| compound | case | functional | interatomic distance between bonded C and H atoms [Å] | carbon–carbon bond length [Å] | height above the topmost non-hydrogen atom of the adsorbate-free surface [Å] |
|---|---|---|---|---|---|
| α-cristobalite SiO2(101) surface with 4.9 single silanol groups per nm² | C atom (bonded to 3 H and C; one of 2 alike) of intact adsorbed AlMe2(OiPr), coverage = 0.61/nm2 | r²SCAN+rVV10 | 1.09 | 1.52 | 3.0 |
| clean Ru(0001) surface | C atom (bonded to 3 H and C; one of 2 alike) of intact adsorbed SiMe3(NEt2), coverage = 0.99/nm2 | r²SCAN+rVV10 | 1.09 | 1.52 | 4.0 |